DFT results

GeO₂ (germania) (Ima2), ε_[100] = -2%, uniaxial
functional: DFT (r2SCAN)
remark: without LO-TO splitting
highest-frequency Γ mode without LO–TO splitting: 1012 cm⁻¹
experiment: unstrained GeO2 (rutile, P42/mnm): highest zone-centre phonon = 870 cm⁻¹ (B2g Raman)

zinc-blende magnesium selenide, -1.2% isotropic strain within the (111) plane
functional: DFT (r2SCAN)
remark: without LO-TO splitting
highest-frequency Γ mode without LO–TO splitting: 279 cm⁻¹

Zr2N (R-3m)
functional: DFT (LDA)
formation energy from the elements: -1.48 eV per atom

Hf₄CN (Cmmm)
functional: r2SCAN+D3(BJ)-ATM
formation energy from the elements: -1.07 eV per atom